Within SCAN, RuSi2 (P4/mmm) is found to have a calculated energy band gap of 0.00 eV.

CuZnHgBS4 (I-4) was studied in PBE0, where its calculated energy band gap equals 2.60 eV.

Hf3TiO8 (R-3m) (at 12 GPa) was studied in r²SCAN, where its electron band mass equals 2.50 m₀.

rhombohedral Sc4Si3GeO14 (#166) was studied in GW (G₀W₀@PBE), where its calculated direct gap Eg,dir equals 6.222 eV and its median optical excitation energy equals 12.05 eV.

cubic UIr2 (#227) was studied in DFT-LDA, where its electronic DOS in a window of about ±0.2 eV centered on the Fermi energy equals 1.746 states/eV per atom, its DOS spin polarization near EF equals 34.10 % and its largest single-site spin moment (m_max) equals 0.905 μ_B.

Within vdW-DF-cx, cubic MoZn6 (#225) is found to have an average volume per atom of 15.4 Å3/atom.

Within TM, monoclinic Y3Sc3C2 (#12) (C2/m order with 50% unlike pairs) (remark: doubtful: it includes the strain energy of another functional's geometry) is found to have a total energy with respect to the C2-ordered phase of -0.919 meV atom⁻¹.

Within r²SCAN, hexagonal NaSrSb (#194) (+1% uniaxial strain along [1-100], other dimensions held) is found to have an E_strained − E_unstrained of 0.415 meV atom⁻¹ and an axial stress under uniaxial loading (tensile positive) of 0.469 GPa.